{"formula": "Ba3CaMg", "sg": "Cmcm", "xc": "SCAN+rVV10", "remark": "doubtful: it includes the strain energy of another functional's geometry", "ΔE_f [eV per atom]": 0.0}
{"formula": "Ag3Cu2", "sg": "R-3m", "xc": "DFT (PBEsol)", "ΔE_f [eV per atom]": 0.1}